Simulation summary

| formula | symmetry | theory | result | measured |
|---|---|---|---|---|
| anatase (O₂Ti) | - | r2SCAN+U | crystal density 3.86 g/cc; formation energy with respect to competing phases -151 meV per atom | density 3.893 g/cm³ (anatase, 298 K, X-ray diffraction) |
| orthorhombic B₂FeW₂ | Immm | r²SCAN | crystal density 14.30 g/cc; formation energy with respect to competing phases 16 meV per atom; energy of cohesion 6.96 eV/atom; N(EF) 0.41 per eV per atom | - |
| MgTe8 | C2 | r2SCAN+rVV10 | crystal density 5.85 g/cc; formation energy with respect to competing phases 68 meV per atom; energy of cohesion 2.60 eV/atom | - |
| CdGeS | Pmn21 | r2SCAN+rVV10 | crystal density 4.97 g/cc; formation energy with respect to competing phases 77 meV per atom; energy of cohesion 3.26 eV/atom | - |
| cubic HfN₂Ti | Fd-3m | r²SCAN | crystal density 9.96 g/cc; formation energy with respect to competing phases 41 meV per atom; energy of cohesion 7.05 eV/atom; N(EF) 0.39 per eV per atom | - |
| orthorhombic Bi₃IrO₇ | Cmcm | r²SCAN | crystal density 10.03 g/cc; formation energy with respect to competing phases 32 meV per atom; energy of cohesion 4.22 eV/atom; N(EF) 0.26 per eV per atom | - |
| orthorhombic FO₃V₂ | Pmma | r2SCAN+U | crystal density 4.50 g/cc; formation energy with respect to competing phases 3 meV per atom | FO3V2 (rutile, P42/mnm): density 4.57 g/cm³ (X-ray density, X-ray cell) |
| rhombohedral Pt₃Te₄ | R3m | r2SCAN+rVV10 | crystal density 10.57 g/cc; formation energy with respect to competing phases 22 meV per atom; energy of cohesion 4.44 eV/atom; N(EF) 0.33 per eV per atom | - |